{"formula": "the aqueous oxidation of the Si-H bond of Si(OH)3-H by H2O2 with HCl", "case": "3 further explicit waters, etchant at 1 mol/L, its parts already together, multistep oxidation", "xc": "r2SCAN-D4/SMD//B3LYP-D4", "remark": "this method missed its lab check", "Gibbs energy barrier at 25 °C (largest rise from the reactants or any minimum reached first) [kJ/mol]": 63.8, "log10 of the Eyring rate per bond in s⁻¹ (25 °C, 1 mol/L of preassociated etchant)": 1.6}
{"formula": "Si-N bond scission by aqueous HF in SiF3-NHSiF3 (a model cluster for Si3N4)", "case": "3 additional explicit H₂O, etchant at 1 mol L⁻¹, alternative pathway (associative) rather than the lowest found", "xc": "ωB97M-V/SMD//B3LYP-D4", "remark": "this method missed its lab check; ωB97M-V's Si-N barriers are far below those from measured etch rates", "Gibbs energy barrier at 25 °C (largest rise from the reactants or any minimum reached first) [kJ/mol]": 33.5}
{"formula": "aqueous Si-N scission with OH⁻ as the etching species (SiF3-N(CH3)2 cluster for SiCN)", "case": "1 M etchant, 3 more waters treated explicitly, associative channel", "xc": "LC-ωPBE-D3(BJ)/SMD//B3LYP-D4", "remark": "this method missed its lab check; ωB97M-V's Si-N barriers are far below those from measured etch rates", "Gibbs energy barrier at 25 °C (largest rise from the reactants or any minimum reached first) [kJ/mol]": 49.0, "log10 of the Eyring rate per bond in s⁻¹ (25 °C, 1 mol/L of etchant)": 4.2}
{"formula": "aqueous oxidation of the Si-H bond of SiH(GeH3)2-H (a SiGe cluster model) by H2O2 with HCl", "case": "+3 explicit H2O, [preassociated etchant] = 1 M, one-step oxidation", "xc": "PBE0-D3(BJ)/SMD//B3LYP-D4", "remark": "this method missed its lab check", "Gibbs energy barrier at 25 °C (largest rise from the reactants or any minimum reached first) [kJ/mol]": 118.6, "log10 of the Eyring rate per bond in s⁻¹ (25 °C, 1 mol/L of preassociated etchant)": -8.0}
{"formula": "the aqueous cleavage of the Ti-O bond of Ti(OH)3-OTi(OH)3 (a cluster model of TiO2) by two HF", "case": "3 further explicit waters, etchant at 1 mol/L, its parts already together, a path on which the metal first binds the new group", "xc": "r2SCAN-D4/SMD//B3LYP-D4", "remark": "this method missed its lab check; the metal has fewer neighbors than in many solids, so may react far more easily than its film; the metal may hold too few waters; ωB97M-V's barriers on metals are below measured ones; forms with a further bridge, which can be much lower, were left out", "Gibbs energy barrier at 25 °C (largest rise from the reactants or any minimum reached first) [kJ/mol]": 54.1, "log10 of the Eyring rate per bond in s⁻¹ (25 °C, 1 mol/L of preassociated etchant)": 3.3}
{"formula": "F⁻-mediated splitting of SiF3-OSiH3 (SiO2 model cluster) at its Si–O bond under aqueous conditions", "case": "4 additional explicit H₂O, etchant at 1 mol L⁻¹, alternative pathway (associative) rather than the lowest found", "xc": "ωB97M-V/C-PCM//B3LYP-D4", "remark": "this method missed its lab check; rough, as a constrained structure stands in for a saddle", "Gibbs energy barrier at 25 °C (largest rise from the reactants or any minimum reached first) [kJ/mol]": 35.2}
{"formula": "acid hydrolysis of the Si–O bond in SiF3-OGa(OH)2(H2O) (gallium silicate cluster model) with H3O⁺ in aqueous solution", "case": "1 M etchant, 3 more waters treated explicitly, associative channel", "xc": "r2SCAN-D4/SMD//B3LYP-D4", "remark": "this method missed its lab check; the metal has fewer neighbors than in many solids, so may react far more easily than its film; the metal may hold too few waters; forms with a further bridge, which can be much lower, were left out", "Gibbs energy barrier at 25 °C (largest rise from the reactants or any minimum reached first) [kJ/mol]": 31.7, "log10 of the Eyring rate per bond in s⁻¹ (25 °C, 1 mol/L of etchant)": 7.2}
{"formula": "aqueous Ge(SiH3)(OH)2-SiH3 + HF reaction (Ge–Si cleavage, SiGe cluster model)", "case": "4 additional explicit H₂O, etchant at 1 mol L⁻¹, alternative pathway (associative) rather than the lowest found", "xc": "r2SCAN-D4/SMD//B3LYP-D4", "remark": "this method missed its lab check; ωB97M-V's barriers for Ge and SiGe are far above those from measured etch rates", "Gibbs energy barrier at 25 °C (largest rise from the reactants or any minimum reached first) [kJ/mol]": 140.9}